{"formula": "GeTe5", "sg": "No. 63", "xc": "rVV10", "cell volume per atom [Å3/atom]": 34.5}
{"formula": "A15 GeNb3", "sg": "No. 223", "case": "(111) plane strained biaxially by -1.5%", "xc": "r²SCAN", "remark": "doubtful: the cells may differ in a second way, such as a distortion that only some of them made, so their differences needn't come from the stated change", "density of states N(E) averaged over approximately EF ± 0.2 eV [states/eV per atom]": 1.208, "ΔE vs. the undeformed cell [meV atom⁻¹]": 3.934, "mean in-plane stress σ∥ (positive = tensile) [GPa]": -3.585}
{"formula": "Al6As2N3Sb", "sg": "No. 8", "xc": "PBEsol", "ΔEf [eV/atom]": -0.57}
{"formula": "GeNiTa", "sg": "No. 189", "xc": "SevenNet-0 (machine-learned potential)", "remark": "without LO-TO splitting", "highest-frequency Γ mode without LO–TO splitting [cm^-1]": 246}
{"formula": "C17H15NO4", "sg": "No. 1", "case": "P = 4.5 GPa", "xc": "HSE06+D3", "calculated direct band gap [eV]": 3.268}
{"formula": "Rb3K2LiP2", "sg": "R-3m", "xc": "TASK", "calculated band gap [eV]": 2.91}
{"formula": "Pt3S4Se4Sn", "sg": "No. 156", "case": "P = 1 GPa", "xc": "LDA", "density of states N(E) averaged over approximately EF ± 0.4 eV [states/eV per atom]": 0.177}
{"formula": "AlF6Mo", "sg": "No. 225", "xc": "r²SCAN", "net spin moment [Bohr magnetons per atom]": 0.38}
{"formula": "Mn3O4Sr", "sg": "No. 123", "xc": "r²SCAN", "remark": "doubtful", "net spin moment [Bohr magnetons per atom]": 1.44}
{"formula": "Ag2O", "sg": "R-3m", "case": "+3.6% biaxial strain in the (0001) plane", "xc": "r²SCAN", "density of states N(E) averaged over approximately EF ± 0.2 eV [states/eV per atom]": 0.599, "ΔE vs. the undeformed cell [meV atom⁻¹]": 6.874, "mean in-plane stress σ∥ (positive = tensile) [GPa]": 2.110}
{"formula": "MoTa7", "sg": "No. 139", "case": "(001) plane strained biaxially by +0.5%", "xc": "PBEsol", "cell volume per atom [Å3/atom]": 17.4}
{"formula": "B2NSb", "case": "sheet, under an in-plane biaxial strain of +0.75%", "xc": "r²SCAN", "ΔE vs. the undeformed cell [meV atom⁻¹]": 1.171, "average in-plane stress (tensile positive) [N/m]": 0.801}
{"formula": "Pd3Pt2Si4", "sg": "No. 156", "case": "P = 5 GPa", "xc": "PET-OMat-S (machine-learned potential)", "cell volume per atom [Å3/atom]": 15.8}
{"formula": "Cs2PbTe2", "sg": "No. 72", "xc": "GW (G0W0 from r²SCAN)", "calculated direct band gap [eV]": 2.616}
{"formula": "O12Sc6W", "sg": "No. 148", "case": "+1% uniaxial deformation along [1-100]", "xc": "r²SCAN", "directionally averaged hole effective mass (harmonic mean) [m0]": 1.122, "ΔE vs. the undeformed cell [meV atom⁻¹]": 0.570, "uniaxial stress (tension positive) [GPa]": 1.817}
{"formula": "AgCd2AlSe4", "sg": "P1", "case": "P1 order with 50% unlike pairs", "xc": "r²SCAN", "relative energy vs. Cm ordering [meV atom⁻¹]": -0.279}
{"formula": "F3Kr", "sg": "No. 14", "case": "P = 0.5 GPa", "xc": "r²SCAN+D3(BJ)", "calculated direct band gap [eV]": 3.103}
{"formula": "Ba2SrSb2", "sg": "P-3m1", "xc": "LDA", "lowest Γ-point phonon frequency excluding acoustic modes (imaginary reported as negative) [cm^-1]": 59.97}
{"formula": "GeMnNi", "sg": "No. 194", "case": "90° spin-spiral state", "xc": "HSE06", "calculated band gap [eV]": 0.00}
{"formula": "Ga2Mg4N", "sg": "No. 141", "xc": "mBEEF", "density of states N(E) averaged over approximately EF ± 0.4 eV [states/eV per atom]": 0.154}
{"formula": "O2Pr2S", "sg": "No. 164", "observed": "a = 3.968, c = 6.786 Å (powder, XRD pattern fitting), density 6.16 g/cm³ (hexagonal)", "xc": "PBEsol", "lattice parameter along the a axis [angstrom]": 3.884, "lattice parameter c [angstrom]": 6.680, "density ρ [g/cm³]": 6.582, "mean nearest-neighbour distance [angstrom]": 2.441, "shortest center-to-vertex distance in the Pr coordination polyhedron [angstrom]": 2.323, "maximum first-shell bond length around praseodymium [angstrom]": 2.351}
{"formula": "Cr2IrNb4Rh", "sg": "No. 123", "xc": "PBEsol", "cell volume per atom [Å3/atom]": 15.0}
{"formula": "N4Nb2VZr", "sg": "No. 10", "case": "moments aligned ferromagnetically", "xc": "AM05", "density of states N(E) averaged over approximately EF ± 0.4 eV [states/eV per atom]": 0.588, "spin polarization near the Fermi level [%]": 19.53, "maximum site-projected spin moment [μ_B]": 0.926}
{"formula": "Be2ZnSe2Te", "sg": "I-4m2", "xc": "SevenNet-0 (machine-learned potential)", "ΔEf [eV/atom]": -0.62}